* monoclinic ZrO2 in P21/c, Al on Zr's site next to interstitial H, charge +1, spin 1/2, about C1 symmetry, nucleus: Zr with 7 O at 2.02 to 2.33 Å, 2.14 Å from the atom with the most spin: r²SCAN on HSE06 geometries (remark: a lower, rearranged state exists) quadrupole interaction constant eQV_zz/h for zirconium-91 -27.7 MHz, spin density integrated over the atom's Voronoi cell -0.015 electrons
* HfZrO4 in Pc, La on Zr's site next to W on Hf's site, polar orthorhombic phase, Hf and Zr in alternate (001) planes, charge -1, spin 1, about C1 symmetry, nucleus: Zr with 7 O at 2.04 to 2.25 Å, 3.43 Å from the atom with the most spin: r²SCAN on HSE06 geometries (remark: not checked against measurements; the sign means little, as η is near 1) quadrupole interaction constant eQV_zz/h for zirconium-91 14.9 MHz